Simulation summary

Calculations on the reaction SiH2Cl2(g) → SiH2Cl* + Cl* (dissociative adsorption; SiH2Cl goes to the N rest atom and Cl to the Al adatom) at an adatom and the nearest rest atom (bare Al and bare N) on clean AlN(0001̄)-(2×2) with Al adatoms (in-plane supercell area 1.00 nm²) with r2SCAN+rVV10 (remark: not checked against measurements) yield an adsorption energy before reaction, E(adsorbed) − E(separated) of -1.17 eV and a reaction energy with the separated reactants as the zero of energy, to the product of -4.37 eV.

With r2SCAN, we obtain for an interstitial N atom in a stack of amorphous Al₂O₃ between two Mo(110) electrodes, with 6.2 excess O atoms per nm² (6.8 Å from the electrode's outer plane at interface 1, in the amorphous Al₂O₃, 8.9×10¹³ per cm²) (remark: one site in one model; includes a wider rearrangement of the stack; a lone defect's would differ; only one void was searched; not checked against measurements) a formation energy at the metal gate Fermi level, chemical potential from N₂ molecules of 1.85 eV.

With ωB97M-V//ωB97X-D3(BJ), we obtain for the gas-phase dissociative electron attachment e⁻ + TeMe(NiPr2) → TeMe⁻ + NiPr2 (remark: not checked against measurements) a 0 K thermochemical limit for the reaction of 0.04 eV.

With r2SCAN molecular dynamics, we obtain for one impact of a neutral 25 eV Kr atom on amorphous SiO₂ with 1.4 free OH groups per nm² (incident along the normal, aimed at a point 0.1 Å from the highest Si atom, on a line that passes 1.28 Å from O at the top and 1.96 Å from H 0.1 Å above the top, slab at 0 K, depths below the host's highest atom, negative above it) (remark: the total energy wasn't well conserved; one trajectory, not a mean; a learned potential made the glass) a rise in potential energy 1.3 fs into the simulation of -0.02 eV, a rise in potential energy 10.3 fs into the simulation of 0.16 eV, a rise in potential energy 19.3 fs into the simulation of 1.53 eV, a rise in potential energy 28.3 fs into the simulation of 4.76 eV, a rise in potential energy 40.3 fs into the simulation of 10.77 eV and a rise in potential energy 80.8 fs into the simulation of 13.01 eV.

Calculations on the reaction Cl* + H* → HCl(g) (recombinative desorption) at two bonded surface atoms (In-Cl and Sb-H) on InSb (110) surface, otherwise clean (in-plane supercell area 1.80 nm²) with transition-state theory on RPBE//r2SCAN+rVV10 (remark: r2SCAN+rVV10 missed its lab check on barriers) yield a log10[k(300 °C)/s⁻¹] of 4.9, a log10[k(400 °C)/s⁻¹] of 6.1 and a log10[k(500 °C)/s⁻¹] of 7.0.

With RPBE, we obtain for Cl diffusion along the coincidence interface of Rh(111) with TiN(001) (surface cell ratio 16:11, misorientation 4.3°, ε1 = 2.4% and ε2 = -0.8% in TiN) (remark: the same calculation in r2SCAN missed its lab check; an idealized interface) an Arrhenius activation energy for diffusion along [1̄01], including any point-defect formation term of 1.86 eV, an Arrhenius activation energy for diffusion along [12̄1], including any point-defect formation term of 1.86 eV, an activation energy in the easiest direction minus the bulk value of -0.74 eV and an activation enthalpy of s·δ·Dgb relative to volume diffusion, lowest-energy direction of -2.37 eV.

Calculations on the reaction SiCl3* + H* → SiCl2* + HCl(g) (elimination from an adsorbed fragment; the group's Cl leaves with the other site's H) at neighbouring atoms of two dimers in one row (Si-SiCl3 and Si-H) on otherwise hydrogen-covered silicon (001)-(2×1) surface (in-plane supercell area 2.36 nm²) with HSE06-D3(BJ)//r2SCAN+rVV10 (remark: not checked against measurements; a lower path may exist; the path ends above the lowest product, and the step's own rise may be far lower; the path's product lies well above the lowest) yield an overall barrier height, largest energy difference between any state and a later, higher one, counting desorption of 3.46 eV.

Calculations on the reaction CH3* + H* → CH4(g) (recombinative desorption) at facing atoms of two dimer rows (Ge-CH3 and Sn-H) on otherwise hydrogen-covered germanium (001)-(2×1) surface (in-plane supercell area 2.56 nm²) with r2SCAN+rVV10 yield a R(C-H) in the transition-state geometry, new bond of 1.49 angstrom, a d(Ge–C) at the TS (bond cleaved) of 2.41 angstrom, a d(Sn–H) at the TS (bond cleaved) of 1.97 angstrom and a lower limit of the transition-state imaginary frequency of 1108 cm⁻¹.